Simulation summary

At the r2SCAN+rVV10 level, one N2 molecule in Si₃₂C₁₆O₄₈H₃₂ model of organosilicate glass (SiCOH) in which one bridge in four is CH₂ (lowest-energy interstitial site of one cell, centre 2.8 Å from the nearest pristine host atom, shortest contact with the host N···H 2.88 Å, static configuration) (remark: the glass is a bond-switching model) shows a molecular Bader charge of -0.01 e, a molecular bond length of 1.112 Å, a largest atomic displacement u_max (glass atoms only) of 0.10 Å and a strain energy E_strain of the host glass of 0.01 eV.
According to DFT (PBEsol), the band of the umbrella of CH3 bonded to Si (3 modes per cell) at the reacting site after the step O-H* + SiMe3(NMe2) → O-SiMe3* + HNMe2 on hydroxylated (001) face of monoclinic-phase HfO₂ with bridge-bonded OH at an areal density of 7.6 nm⁻² (simulation cell of 1.1 nm²) (remark: not checked against measurements; the product may have lower forms; rough, from few k-points) has a total in-plane IR intensity per cell (both components added) of 98 km/mol.
According to r2SCAN-D4//ωB97X-D3(BJ), gaseous IrCl (name: iridium monochloride) (remark: the singlet is spin-contaminated, so the true gap is probably about twice this) has a S–T gap E_singlet − E_triplet (without ZPVE) of 0.36 eV.
According to PBEsol on HSE06 geometries, a Si-for-Al substitution neighboring H in an interstitial position in alpha-Al₂O₃ in R3̄c, rhombohedral (charge +1, spin 1/2, about C1 symmetry, nucleus: Si with 6 O at 1.76 to 1.88 Å, part of the defect, 3.61 Å from the atom with the most spin) (remark: this charge is never the stable one) has an atomic spin population (Voronoi partitioning) of 0.004 electrons.
According to DFT (r2SCAN), an O atom (bonded to 1 Ga and 2 Zn; 3.69 Å from the defect) at interstitial H (charge -1; as a hydroxyl; nearest metals Zn at 2.4 Å, Zn at 2.4 Å, Ga at 2.5 Å, Zn at 2.6 Å and Ga at 2.8 Å) in In-Ga-Zn oxide (amorphous, 4:2:3 metal atomic ratio) (remark: not checked against measurements; a learned potential made the glass; it may ionize in a larger cell; metals trap two of the electrons, and in HSE06 such forms are almost never as stable as charge +1; without the cell's charged background, about 0.2 eV higher per unit of positive charge; with the core hole its sign may differ) has an O 1s XPS binding energy shift (initial-state approximation) referenced to the mean of all O sites in the defect-free film of -0.45 eV and an initial-state O 1s core-level binding energy shift relative to the same atom in the defect-free structure of -0.04 eV.
At the r2SCAN molecular dynamics level, the recoil ejection of O from the surface of initially bare TiN(100), then modified (N replaced by O: 5.6 per nm²) (individual trajectory of oxygen recoiling perpendicularly outward from 0.16 Å below the slab's highest atom, initial kinetic energy 9.549 eV, 5 O–Ti bonds to the surface, 0 K, 0.71 nm² cell) shows a potential energy gain after 5.07 fs of 0.50 eV, a potential energy gain after 10.37 fs of 1.71 eV, a potential energy gain after 15.19 fs of 3.08 eV, a potential energy gain after 21.84 fs of 4.86 eV, a potential energy gain after 29.98 fs of 6.32 eV and a potential energy gain after 38.12 fs of 7.23 eV.
According to PBE0-D3(BJ), the gas-phase reaction Si(nBu)Cl3 → SiHCl3 + C4H8 (C4H8: 1-butene) (remark: not checked against measurements) has a ΔH_rxn at 298 K of 151.9 kJ/mol and a reaction entropy at a temperature of 298 K and a pressure of 1 bar of 167 J/(mol K).
According to CCSD(T)//PBE0-D3(BJ), the gas-phase reaction P(OtBu)3 + NH3 → P(NH2)(OtBu)2 + tBuOH (remark: not checked against measurements; the barrier from the reactants' complex may be much higher) has a ΔH‡ (298 K), one step, relative to separated reactants of 156.7 kJ/mol.
According to DFT (LDA), polar orthorhombic (Pca21) ZrO2 with N on 3.12% of the anion sites and F on 3.12% of the anion sites (stress-free, Zr32O60N2F2 cell) (remark: not checked against measurements) has a K_VRH of 227 GPa and a Hill shear modulus, GH of 108 GPa.
At the DFT (r2SCAN) level, an N vacancy near the interface of SiO₂ on Si₃N₄ (a-Si₃N₄ side, 0.7 Å from interface 1, site with 3 Si nearest neighbors) (remark: one site in one model; a metastable level in HSE06; the same calculation in HSE06 missed its lab check) shows a trap energy ET − EV for the 0/-1 transition, with respect to the a-Si₃N₄ valence band of 2.20 eV.
According to ωB97M-V//ωB97X-D3(BJ), the gas-phase dissociation MoCp2(OMe)2 → MoCp(OMe)2 + Cp (remark: not checked against measurements) has a BDE at 0 K of 2.22 eV.
According to harmonic transition-state theory on rev-vdW-DF2, the reaction Ir(EtCp)(cod)* + O* → Ir(cyclo[C(CHCH3)CHCHCHCH])(cod)* + OH* on Ir(111) (cod: 1,5-cyclooctadiene) (remark: this method missed its lab check on barriers) has a base-10 logarithm of the per-site forward rate constant in s⁻¹ at 200 °C and unit coverages of 1.5, a base-10 logarithm of the per-site forward rate constant in s⁻¹ at 300 °C and unit coverages of 3.6, a base-10 logarithm of the per-site forward rate constant in s⁻¹ at 400 °C and unit coverages of 5.1 and a log10 of the reverse rate coefficient in s⁻¹ per surface site at 300 °C, for unit coverages of the reacting species of -18.4.
At the PBEsol on HSE06 geometries level, a Sn-for-Ga substitution neighboring a missing Ga atom in InGaZnO₄ in P2/m, monoclinic (Ga and Zn ordered in rows, charge -1, spin 1/2, about C1 symmetry, nucleus: Zn with 4 O at 1.96 to 1.99 Å, 1.99 Å from the atom with the most spin) (remark: this charge is never the stable one; the isotropic part lacks core polarization) shows an isotropic hyperfine coupling constant of ⁶⁷Zn of -13.5 MHz and a ⁶⁷Zn dipolar hyperfine coupling T (A∥ = a_iso + 2T) of -2.53 MHz.
According to B3LYP-D4/C-PCM with no outer waters, [Hf(HPO₄)(H₂O)₆]²⁺(aq) (dodecahedral, singlet, ligand bound by 2 phosphoryl O, protonated at phosphoryl O; ligand, in any protonation state: phosphate) has a shortest bond length from Hf to the ligand's phosphoryl O of 2.117 Å, a longest bond length from Hf to the ligand's phosphoryl O of 2.149 Å, a d_min(Hf–OH2) of 2.236 Å and a longest Hf–OH2 bond length of 2.283 Å.
At the harmonic transition-state theory on r2SCAN+rVV10//rev-vdW-DF2 level, the reaction Ti(CH3NCH2)(N(CH3)2)* → Ti(N(CH3)2)* + CH3NCH2* on Al-terminated Al3Ti(110) (remark: the same calculation in rev-vdW-DF2 missed its lab check on barriers; the program warned about an electronic state) shows a log10 of the reverse rate coefficient in s⁻¹ per surface site at 300 °C, for unit coverages of the reacting species of 9.2.
At the LAK + Landauer transport level, the L12 Al3Sc(111) / about 10 Å of melt-quenched TaN / L12 Al3Sc(111) junction (most stable of 3 small samples, bottom-up order, parallel close-packed rows, the two leads twinned) (remark: the same calculation in r2SCAN missed its lab check on sharp joins of pure metals; a learned potential made the glass; the film has reacted with the leads) shows a resistance–area product (RA) of 7.15 fΩ m², a mean electron reflection probability of 79.4 % and a G/A (Landauer) of 0.1111 ×10¹⁵ S/m².
At the RPBE + transition-state theory with r2SCAN vibrations level, Rh₂Si in Pnma, orthorhombic (0.2 atomic percent excess silicon) (remark: the same calculation in r2SCAN missed its lab check on diffusion in compounds; a lower path may exist) shows a diffusion activation energy Q of Si along [100] for net transport, not tracer diffusion, at 300 °C of 1.42 eV, a lg D of Si parallel to a at 100 °C, mass-transport diffusivity rather than tracer diffusivity, D in cm² s⁻¹ of -24.5, a lg D of Si parallel to a at 300 °C, mass-transport diffusivity rather than tracer diffusivity, D in cm² s⁻¹ of -17.8 and a lg D of Si parallel to a at 400 °C, mass-transport diffusivity rather than tracer diffusivity, D in cm² s⁻¹ of -15.9.
According to rev-vdW-DF2, the surface reaction CHCHC_ads → CCHC_ads + H_ads on Rh(111) with 7.9 × 10¹⁴ cm⁻² of preadsorbed O (A = 1.01 nm²) (remark: the layer rearranges into a higher form than its reference, and a lower one may exist; the search may have missed a lower arrangement of the layer) has a C–H distance in the transition state, breaking bond of 1.56 Å, a magnitude of the imaginary frequency at the transition state in the rigid-slab approximation of 720 cm⁻¹, a net Bader charge of the adsorbate at the transition state of -0.40 e and a zero-point energy correction to the forward activation energy of -0.14 eV.
At the PBEsol + Landauer transport level, the fcc-Rh(111)/B20-CoSi(001) interface (bottom-to-top order, 15:5 surface-cell match, maximum strain 1.6%, 3° twist between close-packed rows of successive crystals) (remark: the same calculation in r2SCAN missed its lab check on sharp joins of pure metals; an idealized interface; sensitive to the cell, as the crystal has few channels; its magnetic state is unsure) shows a resistance–area product (RA) of 17.2 fΩ m², an average probability that an electron coming from the lower Rh is reflected of 98.1 %, an average electron reflection probability on incidence from the upper CoSi of 42.5 % and a G/A (Landauer) of 0.04099 ×10¹⁵ S/m².
According to optB88-vdW//rev-vdW-DF2, ScCl in R-3m (remark: not checked against measurements; open d shells are described poorly without a U) has a harmonic formation enthalpy at 298 K relative to solid Sc and gaseous Cl₂ at 1 bar of -1.627 eV atom⁻¹.
At the DFT (PBEsol) level, a 6-atom In cluster on monolayer WSe2 (unreacted with the surface) (remark: the same calculation in r2SCAN+rVV10 missed its lab check) shows an energy of the heaped or upright form less the flat-lying form of -0.37 eV.
According to ωB97M-V//PBE0-D3(BJ), the gas-phase reaction PtF2 → PtF + F (remark: not checked against measurements; spin-orbit coupling is treated only roughly) has a bond dissociation enthalpy (BDE) at 298 K of 413.6 kJ/mol, a Gibbs free energy change of the reaction at 298 K and 1 bar of 371 kJ/mol, a Gibbs free energy change of the reaction at 500 K and 1 bar of 343 kJ/mol and a Gibbs free energy change of the reaction at 700 K and 1 bar of 315 kJ/mol.
According to r2SCAN+rVV10, initially bare Al(110), after adsorbing 13.3 F per nm² (0.90 nm² cell) (remark: a rebuilt layer, which a real surface needn't reach; from a provisional projection) has an average ICOHP between added F and its bonded Al neighbors (2 in all, at least one more than 0.6 Å above it) of -5.00 eV and an average F-Al bond order (ICOBI) for added F bonded to 2 Al (at least one of them more than 0.6 Å above the F) of 0.37.
According to B2GP-PLYP-D3(BJ)//ωB97X-D3(BJ), gaseous RuCl(NH2)⁺ (quartet, cation of: amidochlororuthenium) (remark: the doublet is spin-contaminated, so the true gap may differ much) has a doublet–quartet electronic energy gap (ED − EQ) of 0.43 eV.
At the ωB97X-D3(BJ) level, gaseous TiMeF⁺ (doublet, cation of: fluoro(methyl)titanium) shows a stockholder (Hirshfeld) charge on Ti of 1.15 e, a charge on the methyl ligand from Hirshfeld population analysis of 0.02 e, a stockholder (Hirshfeld) charge on F of -0.18 e, a Hirshfeld spin density on Ti of 1.02, a Hirshfeld spin population ρs(CH₃) of -0.02 and a Hirshfeld spin density on F of 0.00.
At the r2SCAN+rVV10 level, tetragonal (P42/nmc) ZrO2 with Sr on 9.38% of the cation sites and compensating vacancies on 4.69% of the O sites (stress-free, one quasi-random Zr29Sr3O61 cell) (remark: the tetragonal cell is distorted, and is tetragonal only on average; nearer to cubic than to tetragonal) shows a density of 5.889 g/cc.
According to scalar-relativistic MP2, an isolated pair of neutral Na and Mn atoms (lowest electronic state found, relative to the separate atoms) (remark: not checked against measurements) has an interatomic potential at 2 Å of 2.396 eV, an interatomic potential at 2.2 Å of 1.343 eV, an interatomic potential at 2.4 Å of 0.683 eV, an interatomic potential at 2.6 Å of 0.292 eV and an interatomic potential at 2.8 Å of 0.081 eV.
According to LAK on r2SCAN geometries, a Zn atom (neighbours O at 1.96, 2.01 and 2.03 Å; H at 1.67 Å; nearest metal Zn at 2.83 Å; 1.67 Å from the defect) at an O vacancy holding one H (charge +1; as H on metal; the missing O was bonded to 1 In and 3 Zn; nearest metals Zn at 1.9 Å, Zn at 1.9 Å, Zn at 2.5 Å, In at 2.7 Å and In at 3.3 Å) in amorphous In-Zn oxide (In:Zn = 1:3) (remark: such values missed their lab check; a learned potential made the glass; the structure isn't a minimum in HSE06) has a ⁶⁷Zn quadrupole coupling C_Q (eQV_zz/h) of 17.1 MHz and a quadrupolar asymmetry of 0.57.
At the ωB97X-D3(BJ) level, the vapor-phase conversion of Mo(CO)₅ into MoH(CH₃O)(CO)₅ via CH₃OH oxidative addition shows a Hirshfeld atomic charge q(Mo) in the product of 0.32 e.
At the PBE0-D3(BJ)//ωB97X-D3(BJ) level, dissociative electron attachment to gas-phase WF₃Cl₃ yielding WF₂Cl₃⁻ + F (remark: not checked against measurements) shows a reaction threshold energy from thermochemistry at 0 K of 1.07 eV.
According to DFT (LDA), rutile TiO2 ((111) film at -2% biaxial strain, space group C2/m, the ideal rutile cell's axes a ≤ b, single domain at 0 K and fixed strain) (remark: the same calculation in r2SCAN+rVV10 missed its lab check; functionals disagree on whether it's polar; undoped rutile TiO2 comes out much too soft) has a through-thickness large-signal dielectric constant κ for a ±1 MV/cm field swing of 240, an electric-field-induced polarisation normal to the film plane at 1 MV/cm of 21.20 μC cm⁻² and a capacitive energy density at 1 MV/cm (E ⊥ film plane) of 8.36 J/cm³.
According to harmonic transition-state theory on r2SCAN+rVV10//rev-vdW-DF2, dissociation of adsorbed HCN into CH* and N* on Si-terminated NiSi₂(111) (remark: the same calculation in rev-vdW-DF2 missed its lab check on barriers; only an estimate, as no saddle converged) has a log10 of the forward rate constant in s⁻¹ at 200 °C of -11.9, a log10 of the forward rate constant in s⁻¹ at 300 °C of -7.6, a log10 of the forward rate constant in s⁻¹ at 400 °C of -4.6, a log10 of the reverse rate coefficient in s⁻¹ per surface site at 300 °C, for unit coverages of the reacting species of 2.7 and a reactive sticking coefficient at 300 °C (log10) of -17.1.